Simulation summary

formula  symmetry  case  method  remark  result
product complex of the gas-phase ligand exchange BBr3 + Al(N(CH3)2)3 → BBr2N(CH3)2 + Al(N(CH3)2)2Br  -  singlet  ωB97M-V//ωB97X-D3(BJ)  not checked against measurements  H_rel (298 K, separated reactants as zero) -316.5 kJ mol⁻¹
α-Al2O3  R-3c  Hf on Al's site next to a vacancy of O, charge -3, atom: Al with 3 O at 1.93 to 2.35 Å and 1 Hf at 2.51 Å, 1.3 Å from the defect  r2SCAN ΔSCF  such values missed their lab check, which had only other elements  EB(Al 2p) − EB(Al 2p, perfect crystal) -3.91 eV; Al 2p initial-state CLS vs. defect-free bulk -3.06 eV; final-state term of the Al 2p CLS (referenced to the defect-free bulk) -0.85 eV
amorphous InGaZnO4  -  O atom (bonded to 2 In and 1 Ga; 3.94 Å from the defect) at interstitial H (charge +1; as a hydroxyl; nearest metals Ga at 2.3 Å, In at 2.5 Å, Zn at 2.5 Å, In at 2.8 Å and In at 3.4 Å)  LAK on r2SCAN geometries  such values missed their lab check; a learned potential made the glass; includes a lasting rearrangement of the glass  oxygen-17 quadrupolar coupling C_Q 3.68 MHz
V_Si near the interface of Al2O3 on the 4H polytype of SiC, (0001) face  -  0.8 Å into the 4H-SiC from interface 1, the Si face, (0001), of 4H-SiC against Al2O3, at a site bonded to 3 C + 1 O  HSE06  one site in one model; the defect moves or rebonds away from this site; a broken-symmetry spin state; this method missed its lab check  effective correlation energy U for defect charge q = +1 0.38 eV